Within harmonic transition-state theory on r²SCAN+rVV10//rev-vdW-DF2, SiCl4(ads) → SiCl3(ads) + Cl(ads) on Si-terminated tetragonal MoSi2(112), N(CH3)2-precovered at 4.0 nm⁻² (simulation cell of 1.24 nm² in the surface plane) (remark: the same calculation in rev-vdW-DF2 missed its lab check on clean surfaces' barriers; the barrier may be too low, as DFT didn't follow the whole path; may be too fast, as any rise to the separated fragments isn't counted) is found to have a log10(k1/s⁻¹), forward step, T = 200 °C of 2.2, a log10(k1/s⁻¹), forward step, T = 300 °C of 4.1, a log10(k1/s⁻¹), forward step, T = 400 °C of 5.5 and a log10 of the reactive sticking coefficient at 300 °C, neglecting site blocking by the layer of -8.4.
the reaction CH3* → CH2* + H* on Rh(100) was studied in harmonic transition-state theory on rev-vdW-DF2 (remark: this method missed its lab check on barriers), where its log10(k1/s⁻¹), forward step, T = 200 °C equals 10.2, its log10(k1/s⁻¹), forward step, T = 300 °C equals 10.7, its log10(k1/s⁻¹), forward step, T = 400 °C equals 11.0 and its log10(k_rev/s⁻¹) at 300 °C, per site at unit coverages equals 7.5.
RuCl4* dissociation to RuCl3* + Cl* on NH/Ru(0001) with 7.9 NH species/nm² (simulation cell of 1.02 nm² in the surface plane) was studied in harmonic transition-state theory on rev-vdW-DF2 (remark: this method missed its lab check on clean surfaces' barriers; no saddle, and the path may rise further; may be too fast, as any rise to the separated fragments isn't counted), where its log10(k1/s⁻¹), forward step, T = 200 °C equals 10.2, its log10(k1/s⁻¹), forward step, T = 300 °C equals 10.7, its log10(k1/s⁻¹), forward step, T = 400 °C equals 11.1 and its log10 of the reactive sticking coefficient at 300 °C, neglecting site blocking by the layer equals 0.0.
Within harmonic transition-state theory on rev-vdW-DF2, CH3CH(CH3)OH* dissociation to CH3CH(CH2)OH* + H* on N(CH3)2/Mo(110) with 4.5 N(CH3)2 species/nm² (simulation cell of 1.12 nm² in the surface plane) (remark: this method missed its lab check on clean surfaces' barriers; the layer rearranges into a higher form than its reference, and a lower one may exist; may be too fast, as any rise to the separated fragments isn't counted) is found to have a log10(k1/s⁻¹), forward step, T = 200 °C of 1.4, a log10(k1/s⁻¹), forward step, T = 300 °C of 2.9, a log10(k1/s⁻¹), forward step, T = 400 °C of 4.1 and a log10 of the reactive sticking coefficient at 300 °C, neglecting site blocking by the layer of -10.3.
Within harmonic transition-state theory on r²SCAN+rVV10//rev-vdW-DF2, the reaction Al(CH3CH(CH2)CH3)I2* → Al(CH3CH(CH2)CH3)I* + I* on Al/Cu-terminated θ-CuAl2(101) (remark: the same calculation in rev-vdW-DF2 missed its lab check on barriers) is found to have a log10(k1/s⁻¹), forward step, T = 200 °C of 12.3, a log10(k1/s⁻¹), forward step, T = 300 °C of 12.3, a log10(k1/s⁻¹), forward step, T = 400 °C of 12.3, a log10(k_rev/s⁻¹) at 300 °C, per site at unit coverages of 11.4 and a log10 of the reactive sticking coefficient at 300 °C of 0.0.
the reaction AlCl3* → AlCl2* + Cl* on Al-terminated γ-TiAl(110) precovered with 17.5 Al per nm² (1.37 nm² cell) was studied in harmonic transition-state theory on rev-vdW-DF2 (remark: this method missed its lab check on clean surfaces' barriers; may be too fast, as any rise to the separated fragments isn't counted), where its log10(k1/s⁻¹), forward step, T = 200 °C equals 10.4, its log10(k1/s⁻¹), forward step, T = 300 °C equals 10.8, its log10(k1/s⁻¹), forward step, T = 400 °C equals 11.1 and its log10 of the reactive sticking coefficient at 300 °C equals 0.0.
Within harmonic transition-state theory on optB88-vdW//rev-vdW-DF2, the reaction RuCl4* + AlCl3* → AlCl4* + RuCl3* on the Al/Ru-terminated RuAl(110) surface (remark: the same calculation in rev-vdW-DF2 missed its lab check on barriers; close to its periodic image, so may depend on the cell's size; only an estimate, as no saddle converged; further bonds break past the saddle) is found to have a log10 of the forward rate constant in s⁻¹ at 200 °C, per site at unit coverages of 4.8, a log10 of the forward rate constant in s⁻¹ at 300 °C, per site at unit coverages of 6.3, a log10 of the forward rate constant in s⁻¹ at 400 °C, per site at unit coverages of 7.4 and a log10(k_rev/s⁻¹) at 300 °C, per site at unit coverages of 12.9.
the surface reaction Al(CH3)3* → Al(CH3)2* + CH3* on η2 CuAl(001) (Al/Cu termination, b < c < a setting) was studied in harmonic transition-state theory on r²SCAN+rVV10//rev-vdW-DF2 (remark: the same calculation in rev-vdW-DF2 missed its lab check on barriers), where its log10(k1/s⁻¹), forward step, T = 200 °C equals 11.6, its log10(k1/s⁻¹), forward step, T = 300 °C equals 11.9, its log10(k1/s⁻¹), forward step, T = 400 °C equals 12.0, its log10(k_rev/s⁻¹) at 300 °C, per site at unit coverages equals 10.0 and its log10 of the reactive sticking coefficient at 300 °C equals 0.0.
SiH(CH3)3* dissociation to Si(CH3)3* + H* on CH3/Ir(111) with 7.8 CH3 species/nm² (simulation cell of 1.03 nm² in the surface plane) was studied in harmonic transition-state theory on r²SCAN+rVV10//rev-vdW-DF2 (remark: the same calculation in rev-vdW-DF2 missed its lab check on clean surfaces' barriers; the barrier may be too high, as the path starts above the reactants' lowest state; the layer rearranges into a higher form than its reference, and a lower one may exist; may be too fast, as any rise to the separated fragments isn't counted), where its log10(k1/s⁻¹), forward step, T = 200 °C equals -3.2, its log10(k1/s⁻¹), forward step, T = 300 °C equals -1.0, its log10(k1/s⁻¹), forward step, T = 400 °C equals 0.5 and its log10 of the reactive sticking coefficient at 300 °C, neglecting site blocking by the layer equals -13.6.
Within harmonic transition-state theory on r²SCAN+rVV10//rev-vdW-DF2, the reaction Ni(tmeda)Cl2* → Ni(CH3N(CH2)CH2CH2N(CH3)CH3)Cl2* + H* on Ni/Si-terminated NiSi(111) precovered with 2.6 H per nm² (1.54 nm² cell, tmeda: tetramethylethylenediamine) (remark: the same calculation in rev-vdW-DF2 missed its lab check on clean surfaces' barriers; an adsorbed state may be short-lived; only an estimate, as no saddle converged; may be too fast, as any rise to the separated fragments isn't counted; may be bound too weakly, as this method favours another spin) is found to have a log10(k1/s⁻¹), forward step, T = 200 °C of -12.9, a log10(k1/s⁻¹), forward step, T = 300 °C of -8.3 and a log10(k1/s⁻¹), forward step, T = 400 °C of -5.0.
Within harmonic transition-state theory on rev-vdW-DF2, the reaction Co(tmeda)* → Co* + tmeda* on Co/Si-terminated CoSi2(110) (tmeda: tetramethylethylenediamine) (remark: this method missed its lab check on barriers; the saddle is mainly another motion than the bond's breaking) is found to have a log10(k1/s⁻¹), forward step, T = 200 °C of 7.5, a log10(k1/s⁻¹), forward step, T = 300 °C of 8.5, a log10(k1/s⁻¹), forward step, T = 400 °C of 9.1 and a log10(k_rev/s⁻¹) at 300 °C, per site at unit coverages of 3.8.